When trigonal YGa₂N₃ (P3̄m1, trigonal) is calculated with PET-MAD-S 1.6+D3(BJ) (machine-learned potential), the bulk elastic modulus is 215 GPa.